formula & space group & lab value & functional & heat of formation [eV per atom] \\
\hline
B1 BaS & - & formation enthalpy = -443.5 kJ/mol (NaCl type, 298 K) & r2SCAN0 & -2.53 \\
rhombohedral Ag5IO6 & R-3c, #167 & - & r2SCAN+D4 & -0.30 \\